With HISS+SOC, we obtain for W2Al [P-3m1, #164] a softest optical mode frequency at q = 0 (negative if unstable) of 166.6 1/cm. Calculations on Hg3ZnSe3Te [Pm, #6] with DFT-r2SCAN yield a softest optical mode frequency at q = 0 (negative if unstable) of 16.47 1/cm. Calculations on A-type Y2O3 with DFT-r2SCAN yield a softest optical mode frequency at q = 0 (negative if unstable) of 140.6 1/cm, a mean high-frequency relative permittivity of 4.110, an orientationally averaged refractive index in the long-wavelength limit of 2.027 and a birefringence (n_e − n_o) of -0.051. Experiment gives Y2O3 (Ia-3) an electronic permittivity of 3.7 (from n squared) and a refractive index of 1.92 (average index). With PET-OMat-S (machine-learned potential), we obtain for ZnMoN2 [P6_3mc, #186] a softest optical mode frequency at q = 0 (negative if unstable) of 51.72 1/cm.